Relaxed structures from a DFT study of a Si vacancy near the interface of SiO2 on the polar faces of 4H-SiC (model 4)

They can include metastable forms and reference structures, such as a clean host or a free molecule. Learned potentials proposed many of the starting structures, and made any amorphous part.

A periodic cell (C92H8O62Si117, charge -4), relaxed in HSE06:
279
Lattice="11.0972 0 0 -0.4268 11.089 0 -0.2095 -0.4619 25.8273" pbc="T T T"
C 9.951 9.156 0.474
C 2.252 8.41 0.622
C 1.644 0.53 0.685
C 9.713 1.108 0.747
C 6.69 1.896 0.715
C 0.72 3.334 0.726
C 8.856 4.101 0.672
C 7.13 9.968 0.711
C 4.132 10.617 0.709
C 5.902 4.692 0.848
C 2.92 5.465 0.817
C -0.072 6.28 0.777
C 8.027 6.98 0.85
C 5.099 7.709 0.847
C 3.78 2.539 0.882
Si 6.253 0.112 1.239
Si 8.93 10.41 1.235
Si 3.258 0.779 1.348
Si 0.362 1.553 1.337
Si 8.441 2.34 1.308
Si 10.581 4.58 1.339
Si 1.67 6.821 1.259
Si 9.765 7.572 1.281
Si 2.457 3.763 1.363
Si 7.601 5.285 1.4
Si 4.613 5.992 1.365
Si 6.773 8.222 1.387
Si 5.421 3.035 1.541
Si 3.756 8.908 1.456
C 6.317 0.108 3.199
C 8.45 2.335 3.231
C 10.585 4.549 3.25
C 1.649 6.785 3.213
C 9.746 7.521 3.23
C 8.889 10.447 3.197
C 3.332 0.825 3.273
C 0.344 1.589 3.253
C 2.47 3.792 3.278
C 7.607 5.277 3.296
C 4.638 6 3.281
C 6.758 8.244 3.286
C 3.77 8.961 3.323
C 5.46 3.045 3.38
C 0.779 9.715 3.41
Si 1.611 0.299 3.83
Si 9.744 1.076 3.817
Si 2.901 5.538 3.838
Si -0.065 6.301 3.812
Si 2.013 8.522 3.848
Si 10.217 9.245 3.813
Si 7.194 9.976 3.828
Si 6.76 1.809 3.872
Si 3.73 2.538 3.895
Si 0.761 3.3 3.856
Si 8.892 4.047 3.865
Si 5.906 4.785 3.908
Si 8.061 7.025 3.859
Si 5.053 7.739 3.883
Si 4.186 10.699 3.854
C -0.068 6.277 5.745
C 1.637 0.38 5.791
C 9.738 1.092 5.753
C 6.767 1.821 5.784
C 3.763 2.565 5.796
C 0.773 3.315 5.769
C 8.895 4.044 5.776
C 5.913 4.787 5.801
C 2.919 5.53 5.759
C 8.041 7.009 5.776
C 5.06 7.742 5.789
C 2.077 8.473 5.796
C 10.145 9.228 5.781
C 7.181 9.973 5.76
C 4.205 10.705 5.774
Si 8.047 0.594 6.388
Si 5.053 1.332 6.391
Si 2.051 2.083 6.389
Si 10.173 2.809 6.381
Si 7.194 3.55 6.394
Si 4.194 4.295 6.373
Si 1.206 5.043 6.355
Si 9.327 5.778 6.366
Si 6.336 6.517 6.39
Si 3.344 7.255 6.382
Si 0.353 8.011 6.359
Si 8.464 8.742 6.377
Si 5.482 9.476 6.383
Si 2.483 10.215 6.365
Si 10.602 10.95 6.36
C -0.069 -0.12 8.286
C 8.045 0.601 8.31
C 5.066 1.336 8.31
C 2.066 2.106 8.297
C 10.177 2.814 8.31
C 7.201 3.554 8.312
C 4.211 4.293 8.275
C 1.216 5.042 8.265
C 9.322 5.774 8.282
C 6.329 6.514 8.298
C 3.358 7.249 8.293
C 0.355 8.002 8.286
C 8.455 8.738 8.297
C 5.488 9.477 8.31
C 2.503 10.223 8.289
Si 1.648 0.376 8.87
Si 9.748 1.088 8.922
Si 6.771 1.832 8.925
Si 3.78 2.575 8.882
Si 0.787 3.331 8.901
Si 8.911 4.054 8.917
Si 5.91 4.784 8.894
Si 2.929 5.519 8.865
Si -0.062 6.268 8.865
Si 8.034 7.008 8.878
Si 5.054 7.753 8.905
Si 2.076 8.492 8.869
Si 10.17 9.246 8.871
Si 7.196 9.97 8.923
Si 4.203 10.701 8.919
C 2.937 5.505 10.748
C 1.66 0.39 10.761
C 6.778 1.84 10.843
C 3.792 2.571 10.769
C 0.789 3.338 10.817
C 8.92 4.061 10.842
C 5.91 4.78 10.799
C -0.054 6.265 10.756
C 8.034 7.006 10.764
C 5.056 7.76 10.819
C 2.08 8.491 10.768
C 10.181 9.253 10.772
C 7.204 9.978 10.845
C 4.212 10.7 10.849
C 9.743 1.089 10.85
Si 1.666 6.745 11.335
Si 9.76 7.509 11.311
Si 0.809 9.752 11.339
Si 3.365 0.876 11.42
Si 0.366 1.602 11.396
Si 5.469 3.055 11.435
Si 2.523 3.782 11.402
Si 7.613 5.284 11.41
Si 4.624 6.021 11.383
Si 6.775 8.248 11.42
Si 6.35 0.117 11.472
Si 8.484 2.344 11.481
Si 10.626 4.581 11.48
Si 3.759 8.972 11.467
Si 8.913 10.442 11.502
C 9.759 7.508 13.134
C 1.708 6.692 13.184
C 0.855 9.803 13.189
C 3.409 1.036 13.348
C 0.355 1.61 13.262
C 2.646 3.661 13.313
C 7.579 5.274 13.307
C 4.608 6.026 13.263
C 6.787 8.242 13.321
C 6.355 0.123 13.383
C 8.473 2.364 13.418
C 5.312 3.009 13.362
C 10.663 4.611 13.496
C 3.739 8.973 13.456
C 8.927 10.41 13.545
C 3.783 2.573 13.775
Si 8.113 7.016 13.816
Si 1.675 0.421 13.851
Si 0.87 3.283 13.944
Si 5.822 4.773 13.884
Si 2.94 5.458 13.864
Si 0.013 6.48 13.915
Si 5.095 7.706 13.916
Si 1.907 8.424 13.907
Si 10.36 9.102 13.921
Si 9.787 1.106 13.989
Si 6.74 1.865 14.003
Si 8.884 4.122 14.025
Si 4.194 10.755 13.963
Si 7.141 9.936 14.054
H 3.763 2.587 14.866
C 0.393 8.012 15.13
O 8.464 6.995 15.431
O 1.503 0.446 15.503
O 5.665 4.896 15.518
O 2.819 5.444 15.5
O 5.377 7.497 15.534
O 10.064 1.209 15.624
O 6.941 1.94 15.636
O 0.892 3.017 15.59
O 4.251 10.669 15.61
O 8.67 4.386 15.661
O 6.759 9.855 15.684
Si 0.477 1.539 16.158
H 0.393 8.066 16.211
Si 8.498 5.779 16.507
Si 5.619 6.203 16.491
Si 5.448 10.211 16.61
Si 2.906 5.487 17.111
Si 6.744 1.853 17.235
O 7.057 6.035 17.274
O 9.789 5.814 17.472
O 1.445 6.041 17.546
O 4.312 6.27 17.452
O 6.268 0.362 17.551
O 5.543 2.862 17.58
O 0.577 1.471 17.743
O 4.871 9.213 17.767
O 3.239 4.1 17.865
O 8.028 2.025 18.215
Si 0.012 6.276 18.297
O -0.202 7.873 18.484
Si 4.5 3.448 18.661
O -0.566 10.425 19.146
Si 0.263 0.913 19.227
Si 4.609 9.66 19.33
O 3.978 -0.208 19.437
O 3.77 2.317 19.49
Si 0.035 9 19.632
O 5.429 4.336 19.658
O 0.048 5.435 19.685
O 10.134 1.821 19.785
Si 8.509 1.973 19.789
O 1.618 9.126 19.873
O 6.007 10.03 19.981
O 1.618 0.996 20.095
Si 3.235 1.001 20.208
O 2.273 6.595 20.244
O 4.052 8.437 20.218
O 7.909 3.369 20.383
O 8.003 0.748 20.717
Si 2.563 8.114 20.732
Si 6.442 3.911 20.879
Si 1.122 5.634 20.897
O 8.286 9.251 20.903
O 10.571 8.432 21.014
Si 7.115 10.324 21.094
O 1.838 4.281 21.424
O 5.773 2.636 21.59
O 8.591 6.743 21.728
O 3.673 1.095 21.758
Si 9.188 8.253 21.825
O 6.564 5.174 21.857
O 0.572 6.349 22.204
O 2.283 8.285 22.305
Si 4.561 2.189 22.558
O 6.6 10.072 22.593
Si 7.51 6.127 22.778
O 3.748 3.515 22.956
Si 2.429 4.43 22.96
Si 1.582 7.188 23.336
O 2.722 5.966 23.405
O 6.639 7.397 23.358
O 9.218 8.594 23.376
Si 6.25 8.967 23.758
O 5.208 1.564 23.892
O 8.217 5.159 23.891
O 4.651 9.103 23.883
O 0.991 1.452 24.052
O 7.626 2.557 24.069
O 10.093 3.243 24.107
O 1.407 3.959 24.072
O -0.114 10.128 24.093
O 2.454 10.65 24.133
O 0.302 7.542 24.248
Si 8.64 3.721 24.62
Si 10.338 8.743 24.645
Si 0.459 2.824 24.708
Si 1.414 0.014 24.762
Si 3.412 9.556 24.84
Si 6.261 2.277 24.914
O 2.568 8.091 24.979
O 6.989 9.476 25.083
O 5.737 3.831 25.262
H 9.524 0.654 25.476
H -0.293 5.806 25.509
H 3.618 2.083 25.616
H 2.761 5.014 25.556
H 7.789 6.539 25.588
H 4.82 7.249 25.582

A periodic cell (C184H16O124Si235, charge +2), relaxed in HSE06:
559
Lattice="10.6704 11.089 0 -11.524 11.089 0 -0.2095 -0.4619 25.8273" pbc="T T T"
C -2.213 4.121 0.645
C -1.3 20.302 0.552
C 0.756 3.342 0.712
C 5.092 7.735 0.738
C -0.62 9.319 0.739
C -3.892 9.957 0.653
C 7.186 9.973 0.689
C 4.174 10.743 0.685
C -9.876 11.487 0.723
C -1.807 12.237 0.739
C 9.31 12.216 0.732
C -4.819 13.009 0.709
C 6.274 12.982 0.75
C -2.654 15.222 0.668
C 2.947 5.525 0.783
C 0 6.339 0.765
C -2.988 7.074 0.797
C -6.014 7.73 0.837
C -8.911 8.561 0.785
C -6.909 10.657 0.761
C -7.756 13.661 0.839
C 0.317 14.42 0.76
C -5.601 15.802 0.805
C 5.476 15.776 0.791
C 2.507 16.621 0.796
C -0.47 17.37 0.778
C -3.472 18.124 0.798
O 2.338 8.287 0.892
C 1.109 11.276 0.85
C 3.276 13.638 0.856
Si -0.493 4.594 1.34
Si 4.651 6.004 1.338
Si 1.727 6.785 1.347
Si 3.809 8.938 1.31
Si -2.192 10.512 1.31
Si 8.934 10.459 1.271
Si -5.203 11.243 1.27
Si 5.912 11.23 1.338
Si -3.1 13.487 1.326
Si 8.036 13.465 1.33
Si 1.248 17.885 1.333
Si -1.752 18.618 1.323
Si 0.38 20.839 1.327
Si 0.352 1.616 1.356
Si 2.478 3.813 1.364
Si -3.464 5.318 1.356
Si -1.264 7.563 1.388
Si -4.311 8.243 1.387
Si 6.777 8.244 1.365
Si -8.172 11.93 1.392
Si 2.866 11.904 1.442
Si -0.139 12.73 1.41
Si 2.026 14.922 1.399
Si -0.955 15.676 1.378
Si -3.907 16.405 1.392
Si 4.21 17.092 1.367
Si -7.251 8.967 1.538
C 0.47 10.061 1.5
Si 4.986 14.136 1.549
Si -6.088 14.151 1.53
C 0.69 9.839 2.983
C 0.36 1.609 3.239
C -0.502 4.571 3.231
C -3.484 5.302 3.247
C 4.647 6.035 3.239
C 1.645 6.795 3.222
C 6.762 8.272 3.245
C 3.783 9.023 3.193
C -2.22 10.488 3.199
C 8.911 10.469 3.189
C -5.184 11.228 3.201
C 5.919 11.221 3.225
C 8.039 13.446 3.225
C -3.067 13.457 3.229
C 1.228 17.889 3.237
C -1.767 18.628 3.225
C 0.365 20.824 3.225
C 2.482 3.824 3.257
C -1.335 7.527 3.255
C -4.322 8.267 3.267
C -8.175 11.944 3.275
C 2.921 11.95 3.29
C -0.091 12.725 3.265
C 2.05 14.915 3.281
C -0.939 15.67 3.259
C -3.911 16.398 3.272
C 4.223 17.11 3.265
C -7.29 8.992 3.365
C -6.057 14.163 3.359
C 5.039 14.154 3.367
Si 2.059 8.53 3.77
Si -0.952 9.254 3.835
Si 0.778 3.333 3.873
Si -2.199 4.073 3.875
Si 2.931 5.551 3.865
Si -0.057 6.29 3.869
Si -3.049 7.027 3.882
Si -6.015 7.748 3.922
Si 5.061 7.767 3.862
Si -3.922 9.997 3.864
Si 7.207 9.986 3.859
Si -6.877 10.735 3.906
Si 4.219 10.722 3.881
Si -9.886 11.459 3.876
Si 1.197 11.493 3.859
Si -1.8 12.217 3.874
Si 9.324 12.199 3.852
Si -4.758 12.935 3.899
Si 6.351 12.933 3.905
Si -7.772 13.671 3.919
Si 3.323 13.682 3.935
Si 0.338 14.448 3.898
Si -2.636 15.17 3.894
Si -5.61 15.903 3.912
Si 5.492 15.898 3.918
Si 2.499 16.647 3.882
Si -0.489 17.4 3.866
Si -3.473 18.128 3.874
Si 1.645 19.598 3.898
Si -1.34 20.338 3.862
C 2.925 5.555 5.74
C -0.061 6.29 5.743
C 5.055 7.778 5.74
C 2.047 8.543 5.673
C -0.911 9.264 5.716
C 7.198 9.991 5.746
C 1.203 11.459 5.734
C 9.322 12.2 5.743
C -1.344 20.341 5.748
C 0.78 3.33 5.751
C -2.196 4.066 5.757
C -3.047 7.026 5.76
C -6.024 7.76 5.789
C -3.905 9.995 5.751
C -6.878 10.733 5.781
C 4.215 10.724 5.753
C -9.882 11.462 5.758
C -1.785 12.207 5.755
C -4.753 12.937 5.78
C 6.35 12.933 5.778
C -7.755 13.677 5.786
C 3.341 13.673 5.791
C 0.348 14.424 5.767
C -2.629 15.158 5.771
C -5.608 15.903 5.779
C 5.496 15.895 5.785
C 2.5 16.641 5.76
C -0.492 17.385 5.751
C -3.479 18.123 5.756
C 1.642 19.599 5.772
Si 3.343 7.287 6.349
Si 2.061 2.102 6.397
Si -0.919 2.832 6.397
Si 4.205 4.318 6.39
Si 1.218 5.053 6.374
Si -1.768 5.79 6.388
Si -4.753 6.53 6.416
Si 6.333 6.54 6.392
Si 0.36 8.023 6.359
Si -2.627 8.759 6.376
Si 8.475 8.758 6.387
Si -5.604 9.494 6.414
Si 5.495 9.495 6.394
Si -8.593 10.237 6.399
Si 2.499 10.241 6.37
Si -0.501 10.981 6.383
Si 10.605 10.975 6.388
Si -3.481 11.709 6.415
Si 7.628 11.704 6.407
Si -6.461 12.449 6.42
Si 4.639 12.443 6.41
Si 1.629 13.195 6.396
Si -1.354 13.928 6.411
Si -4.329 14.665 6.415
Si 6.776 14.661 6.414
Si 3.781 15.407 6.399
Si 0.788 16.151 6.388
Si -2.199 16.885 6.391
Si 2.929 18.364 6.401
Si -0.066 19.108 6.395
C 3.348 7.281 8.241
C -0.061 -0.109 8.275
C 2.069 2.11 8.277
C -0.915 2.828 8.295
C -3.89 3.569 8.303
C 4.213 4.311 8.263
C 1.221 5.051 8.251
C -1.769 5.787 8.271
C -4.762 6.528 8.292
C 6.327 6.535 8.275
C -7.739 7.269 8.281
C 0.365 8.02 8.252
C -2.622 8.755 8.265
C 8.472 8.755 8.274
C -5.6 9.492 8.307
C 5.496 9.494 8.289
C -8.588 10.235 8.284
C 2.505 10.236 8.258
C -0.49 10.981 8.268
C -3.475 11.706 8.304
C 7.626 11.704 8.297
C -6.453 12.442 8.307
C 4.644 12.438 8.296
C 1.639 13.196 8.273
C -1.346 13.918 8.305
C -4.322 14.661 8.306
C 3.788 15.396 8.27
C 0.793 16.141 8.264
C -2.199 16.878 8.277
C -0.064 19.104 8.282
Si -1.345 1.103 8.937
Si 0.791 3.341 8.913
Si -2.181 4.066 8.933
Si -5.182 4.797 8.913
Si 2.931 5.539 8.865
Si -0.057 6.279 8.873
Si -3.055 7.022 8.888
Si -6.039 7.767 8.925
Si 5.051 7.772 8.905
Si -9.016 8.505 8.897
Si 2.078 8.51 8.878
Si -0.918 9.259 8.884
Si -3.891 9.984 8.937
Si 7.205 9.985 8.932
Si -6.885 10.716 8.942
Si 4.21 10.714 8.928
Si -9.87 11.476 8.892
Si 1.225 11.475 8.886
Si -1.775 12.192 8.941
Si -4.75 12.939 8.945
Si 6.351 12.936 8.937
Si -7.741 13.679 8.895
Si 3.357 13.674 8.892
Si 0.361 14.43 8.919
Si -2.613 15.158 8.938
Si -5.613 15.892 8.906
Si 2.506 16.622 8.884
Si -0.487 17.367 8.889
Si -3.488 18.113 8.886
Si -1.346 20.348 8.894
C 2.939 5.521 10.73
C -0.05 6.276 10.742
C 2.512 16.603 10.746
C -1.349 1.097 10.838
C 0.792 3.347 10.804
C -2.173 4.069 10.833
C -5.186 4.789 10.791
C -3.06 7.018 10.752
C -6.041 7.767 10.814
C 5.052 7.769 10.799
C -9.014 8.497 10.77
C 2.083 8.501 10.753
C -0.911 9.261 10.759
C -3.887 9.982 10.835
C 7.208 9.985 10.83
C -6.883 10.707 10.844
C 4.212 10.708 10.833
C -9.86 11.486 10.757
C 1.236 11.485 10.751
C -1.777 12.184 10.842
C -4.744 12.937 10.837
C 6.354 12.937 10.829
C -7.732 13.67 10.761
C 3.364 13.666 10.759
C 0.364 14.433 10.81
C -2.602 15.158 10.838
C -5.615 15.881 10.787
C -0.478 17.361 10.758
C -3.49 18.106 10.751
C -1.339 20.35 10.766
Si 1.668 6.755 11.338
Si -1.335 7.517 11.316
Si 0.811 9.759 11.345
Si -1.764 18.605 11.32
Si 0.369 1.612 11.403
Si 2.525 3.794 11.405
Si -3.483 5.292 11.41
Si -6.472 6.028 11.395
Si 4.623 6.032 11.386
Si -4.321 8.254 11.429
Si 6.773 8.255 11.42
Si -10.286 9.758 11.351
Si -8.154 11.973 11.43
Si 2.941 11.971 11.427
Si -0.059 12.698 11.407
Si -6.054 14.153 11.44
Si 5.043 14.15 11.437
Si 2.096 14.877 11.412
Si -3.913 16.382 11.412
Si 1.241 17.839 11.354
Si -2.611 2.35 11.484
Si -0.467 4.59 11.487
Si -7.336 8.978 11.485
Si 3.76 8.981 11.474
Si -2.182 10.448 11.513
Si 8.916 10.451 11.509
Si -5.171 11.211 11.479
Si 5.926 11.213 11.47
Si -3.039 13.439 11.489
Si -0.897 15.675 11.497
C -1.34 7.512 13.13
C -1.768 18.6 13.134
C 1.708 6.697 13.176
C -10.241 9.805 13.188
C 0.855 9.806 13.184
C 1.283 17.779 13.195
C 0.357 1.615 13.257
C 2.646 3.665 13.306
C -3.519 5.275 13.29
C -6.491 6.026 13.263
C 4.603 6.032 13.256
C -4.312 8.241 13.318
C 6.784 8.245 13.309
C -8.112 12.128 13.346
C 2.983 12.126 13.345
C -0.072 12.7 13.262
C 2.217 14.745 13.311
C -3.95 16.365 13.294
C -2.626 2.362 13.406
C 3.739 8.98 13.45
C -5.169 11.21 13.377
C 5.931 11.215 13.368
C -3.054 13.45 13.409
C -6.212 14.1 13.356
C 4.884 14.099 13.35
C -0.434 4.614 13.487
C -7.359 8.975 13.456
C -2.169 10.411 13.531
C 8.931 10.415 13.524
C -0.864 15.699 13.498
Si -2.987 7.014 13.816
C -7.74 13.667 13.768
C 3.357 13.663 13.767
Si -3.416 18.104 13.816
Si -5.273 4.772 13.881
Si 2.936 5.46 13.867
Si 0.012 6.483 13.914
Si -6.004 7.704 13.926
Si 5.094 7.709 13.92
Si 1.908 8.427 13.909
Si -0.737 9.105 13.922
Si -9.846 11.513 13.852
Si 1.248 11.511 13.859
Si -5.706 15.864 13.883
Si 2.516 16.537 13.875
Si -0.418 17.571 13.924
Si 1.48 19.515 13.917
Si -1.165 20.195 13.922
Si -1.308 1.108 13.987
Si 0.87 3.285 13.95
Si -2.218 4.118 14.011
Si 7.151 9.94 14.036
Si -6.901 10.754 13.973
Si 4.2 10.76 13.964
Si -1.74 12.194 13.991
Si -4.787 12.949 14.004
Si 6.31 12.956 13.998
Si 0.44 14.368 13.963
Si -2.651 15.206 14.018
Si -3.953 9.936 14.054
H -7.76 13.684 14.859
H 3.342 13.677 14.859
C 0.393 8.013 15.128
C -0.04 19.106 15.134
O -2.638 6.971 15.426
O -3.071 18.065 15.425
O -5.427 4.882 15.51
O 2.789 5.43 15.5
O -5.729 7.485 15.539
O 5.372 7.496 15.532
O -10.018 11.529 15.497
O 1.071 11.526 15.507
O -5.877 15.983 15.509
O 2.408 16.472 15.509
O -1.033 1.202 15.619
O 0.89 3.011 15.592
O -2.462 4.353 15.637
O -6.837 10.655 15.616
O 4.285 10.685 15.609
O -1.47 12.285 15.623
O -4.587 12.994 15.634
O 6.491 13.028 15.631
O 0.456 14.089 15.607
O -2.901 15.446 15.642
O -4.325 9.853 15.68
O 6.798 9.866 15.665
Si 0.479 1.528 16.153
H 0.395 8.066 16.209
Si 0.036 12.607 16.168
H -0.04 19.163 16.215
Si -2.628 5.741 16.485
Si -5.481 6.186 16.49
Si 5.603 6.198 16.489
Si -3.061 16.837 16.488
Si -5.635 10.194 16.609
Si 5.496 10.223 16.588
Si 2.89 5.461 17.109
Si 2.486 16.537 17.118
Si -4.791 12.917 17.231
Si 6.321 12.946 17.23
O -4.047 6.009 17.278
O -4.484 17.109 17.274
O -1.324 5.734 17.433
O 4.291 6.248 17.449
O -1.747 16.834 17.424
O -6.779 6.221 17.465
O 1.029 17.138 17.522
O 1.431 6.028 17.57
O -5.263 11.426 17.576
O 5.887 11.44 17.57
O -5.983 13.944 17.566
O 5.102 13.93 17.612
O 0.586 1.428 17.74
O 4.937 9.188 17.725
O -6.188 9.164 17.757
O 0.112 12.497 17.761
O 3.209 4.076 17.887
O 2.782 15.169 17.946
O -3.514 13.099 18.229
O 7.615 13.164 18.202
Si -0.429 17.265 18.237
Si -0.032 6.198 18.263
O -0.321 7.769 18.563
Si -7.04 14.497 18.64
O -0.717 18.823 18.594
Si 4.046 14.473 18.691
Si 0.291 0.849 19.209
O -0.621 10.351 19.193
Si -0.211 11.933 19.233
O -0.977 21.444 19.153
Si -6.404 9.545 19.328
Si 4.61 9.584 19.265
O 3.514 10.772 19.408
O -7.432 10.78 19.545
O -7.721 13.327 19.474
O 3.342 13.32 19.538
O -0.011 5.307 19.644
Si -0.012 8.926 19.64
O -0.333 16.291 19.555
Si -0.389 20.016 19.629
Si -2.552 1.955 19.75
O -6.133 15.388 19.672
O -0.932 1.765 19.792
O -9.458 8.982 19.783
O 1.588 9.015 19.79
O -1.43 12.824 19.837
Si -3.052 13.031 19.793
O 4.959 15.284 19.782
O -4.957 9.775 19.983
O 4.047 8.303 20.081
O 5.934 9.966 20.058
O -9.865 11.977 20.077
O 1.159 11.993 20.113
O -7.008 8.306 20.191
Si -8.247 12.01 20.191
Si 2.773 11.978 20.161
O 1.873 17.516 20.229
O 2.227 6.466 20.252
O -3.628 14.434 20.414
O -3.191 3.289 20.466
Si -8.509 7.978 20.622
Si 2.567 8.011 20.586
O 7.584 11.796 20.64
O -3.628 11.819 20.729
Si 1.057 5.494 20.823
Si 0.714 16.502 20.751
O 8.28 9.201 20.872
Si 6.013 14.894 20.949
Si -5.1 14.986 20.862
Si 7.133 10.309 21.028
O -0.484 8.402 21.103
Si -4.001 10.304 21.143
O -0.904 19.554 21.101
O -2.705 9.367 21.286
O 1.778 4.179 21.437
O 1.451 15.204 21.414
O -5.752 13.74 21.648
O 3.248 12.018 21.749
O -2.527 6.734 21.764
O -7.856 12.145 21.768
O 5.389 13.637 21.809
O -2.931 17.829 21.768
Si -2.333 19.33 21.789
O -4.556 5.098 21.911
Si -1.838 8.189 21.938
O -4.993 16.267 21.853
O 0.021 17.21 22.032
O 0.468 6.233 22.161
O -8.883 8.142 22.208
O 2.309 8.21 22.19
Si -6.966 13.228 22.55
O -4.673 10.065 22.607
O 6.724 10.126 22.594
Si 4.088 13.11 22.557
Si -3.617 6.082 22.772
Si -4.059 17.215 22.753
Si 2.425 4.358 22.927
Si 2.009 15.392 22.935
Si 1.576 7.046 23.047
O -7.817 14.516 23.028
Si 1.003 18.065 23.026
O 3.27 14.385 23.087
O 2.739 5.924 23.315
O 2.214 16.968 23.331
O -4.442 7.372 23.399
O 6.608 7.436 23.367
O -2.313 19.67 23.393
O -1.653 8.253 23.581
Si -4.883 8.931 23.744
Si 6.346 9.026 23.713
O -2.898 5.116 23.909
O 4.733 9.387 23.912
O -6.314 12.614 23.91
O -3.351 16.276 23.913
O -6.475 8.969 24.009
O 4.69 12.305 24.02
O 1.045 1.457 24.127
O -1.025 3.159 24.099
O 1.376 4.002 24.083
O -11.105 10.078 24.088
O -0.036 10.077 24.054
O -3.872 13.631 24.078
O 7.163 13.567 24.084
O -1.435 14.371 24.131
O 1.001 14.99 24.101
O -0.071 18.555 24.144
O -8.545 10.732 24.166
O 2.47 10.825 24.214
O 0.792 7.635 24.34
O 0.496 12.501 24.271
Si -1.119 19.771 24.502
Si -2.475 3.675 24.584
Si -0.475 8.643 24.623
Si -2.911 14.84 24.602
Si 0.456 2.849 24.692
Si 3.963 10.55 24.69
Si -10.036 11.104 24.695
Si 0.964 11.066 24.789
Si -0.008 13.954 24.751
Si -7.639 9.61 24.908
Si 5.828 13.28 24.939
Si -5.258 13.359 24.879
O -4.054 9.463 25.044
O 7.065 9.519 25.076
O -8.655 8.326 25.244
O 5.233 14.817 25.222
O -5.772 14.92 25.238
H 2.735 5.08 25.521
H -0.231 5.852 25.498
H -3.221 6.618 25.533
H 4.883 7.232 25.47
H -2.015 11.792 25.469
H 9.106 11.767 25.461
H 2.314 16.168 25.533
H -0.68 16.896 25.511
H -3.709 17.643 25.535
H -6.297 7.286 25.574
H -7.897 13.21 25.574
H 3.112 13.251 25.594
